First-principles data

Within SCAN0, monoclinic barium copper nickel oxide Ba$_{2}$CuNiO$_{4}$ (C2/m) (-3% (001) biaxial strain, out-of-plane dimension fixed) is found to have a magnetic moment of 0.12 μB per atom.
Within PBEsol, orthorhombic manganese tin selenide Mn$_{2}$SnSe$_{4}$ (Cmmm) (using the Mn$_{2}$SnS$_{4}$ cell parameters) is found to have a magnetic moment of 0.00 μB per atom.
orthorhombic intermetallic NiCu (Pmmn) was studied in AM05, where its magnetic moment equals 0.13 μB per atom.
orthorhombic intermetallic MnLi$_{5}$ (Cmmm) (using the MnPt$_{5}$ cell parameters) was studied in PBEsol, where its magnetic moment equals 0.60 μB per atom.
MnAl (Pm-3m) was studied in r2SCAN, where its magnetic moment equals 1.66 μB per atom.
Within PBEsol, rhombohedral Cr$_{2}$S$_{3}$ (dichromium trisulfide) (R-3c) is found to have a magnetic moment of 1.20 μB per atom.
Within HSE06+D3(BJ), MgVI4 (R-3m) (+3.6% uniaxial strain along [11-20]) is found to have a magnetic moment of 0.50 μB per atom.
Within LDA, WMn2Pt (P4/mmm) (-0.8% uniaxial strain along [110]) is found to have a magnetic moment of 0.34 μB per atom.
Within HSEsol, rhombohedral RbIrF$_{6}$ (rubidium hexafluoroiridate(V)) (R-3m) is found to have a magnetic moment of 0.25 μB per atom.
alpha-O$_{4}$Sr$_{2}$V was studied in optB88-vdW, where its magnetic moment equals 0.12 μB per atom.
Within HSE06, orthorhombic MnPbSeTe (Pmn2$_{1}$) (remark: not the ground state) is found to have a magnetic moment of 1.25 μB per atom.
Within r2SCAN, Co4N (Pm-3m) (+2% uniaxial strain along [111], other dimensions held) is found to have a magnetic moment of 1.36 μB per atom.
hexagonal intermetallic MoCu$_{2}$Al (P6$_{3}$/mmc) was studied in LDA (VWN), where its magnetic moment equals 0.03 μB per atom.
Within mBEEF, trigonal barium iron lead oxide Ba$_{3}$Fe$_{2}$PbO$_{9}$ (P-3m1) (remark: not the ground state) is found to have a magnetic moment of 0.53 μB per atom.
hexagonal intermetallic VAuGa (P-62m) was studied in r2SCAN (remark: not the ground state), where its magnetic moment equals 0.82 μB per atom.
Within r2SCAN, tetragonal intermetallic PdNi$_{8}$ (I4/mmm) is found to have a magnetic moment of 0.72 μB per atom.